Calculated properties

r2SCAN+SOC run on RhGe (Pnma), r2SCAN structure, axes b < a < c finished: ballistic conductance per area (across the (001) plane) = 0.428 ×10¹⁵ S/m², ballistic conductance per area (across the (100) plane) = 0.306 ×10¹⁵ S/m², ballistic conductance per area (across the (010) plane) = 0.773 ×10¹⁵ S/m², ballistic conductance per area (across the (110) plane) = 0.687 ×10¹⁵ S/m², ballistic conductance per area (across the (101) plane) = 0.353 ×10¹⁵ S/m², ballistic conductance per area (across the (011) plane) = 0.712 ×10¹⁵ S/m²
optB88-vdW//r2SCAN+rVV10 run on bare W(110), tetrakis(dimethylamido)hafnium adsorbed on a full inhibitor layer of chlorotrimethylsilane (bound by SiMe3Cl → SiC3H9* + Cl*; 2.0 per nm²), 1.48 nm² cell (remark: not checked against measurements; the inhibitors move aside, over an unknown barrier) finished: molecular adsorption energy (negative if bound) = -1.14 eV
r2SCAN+rVV10 run on a free-standing (111) film of 5 cation layers cut from cubic (Fm-3m) ZrO2, with 4 H2O taken up on each face per 45 Å² cell (remark: not checked against measurements; the film left that phase as it relaxed, and what it became depends on the search) finished: mean cation Bader charge in cation layer 1 (counted from the surface, mean of both faces) = 2.69 e, mean cation Bader charge in cation layer 2 (counted from the surface, mean of both faces) = 2.69 e, mean cation Bader charge in cation layer 3 (counted from the surface, mean of both faces) = 2.69 e
r2SCAN+rVV10 run on dicobalt hexacarbonyl tert-butylacetylene adsorbed on bare MgO(100), molecularly adsorbed at 0.71 per nm² finished: shortest bond from adsorbate O to surface Mg = 2.48 Å, largest change in C-H bond length on adsorption = 0.023 Å, largest change in Co-C bond length on adsorption = -0.017 Å, largest change in Co-Co bond length on adsorption = 0.011 Å